[r2SCAN meta-GGA] amorphous Ga-Sn-Zn oxide (Ga:Sn:Zn = 1:2:4) (remark: a learned potential made the glass; not checked against measurements): average Bader charge on Ga atoms = 1.95 e, average Bader charge on Sn atoms = 2.53 e, average Bader charge on Zn atoms = 1.32 e, average Bader charge on O atoms = -1.29 e